Task: estimate the PBEsol+DMFT result for Fe5Ga2Si (I4/mmm) (+1.5% biaxial strain in the (001) plane).
Answer: maximum PM-phase persistent d-shell moment 2.143 μB and largest equal-time local magnetic moment of any d shell 2.478 μB

Task: estimate the PBEsol+DMFT result for CoPtAl2 (P2_1) (-1.5% uniaxial strain along [100]).
Answer: maximum PM-phase persistent d-shell moment 0.412 μB, largest equal-time local magnetic moment of any d shell 1.382 μB and mass enhancement m*/m 1.557

Q: What does PBEsol+DMFT give for TiNbV2N4 (P4/mmm)?
A: The maximum PM-phase persistent d-shell moment is 1.693 μB and the largest equal-time local magnetic moment of any d shell is 2.285 μB.

Task: estimate the PBEsol+DMFT result for Ti2Co3Al2 (R3m).
Answer: maximum PM-phase persistent d-shell moment 0.453 μB, largest equal-time local magnetic moment of any d shell 1.655 μB and mass enhancement m*/m 1.570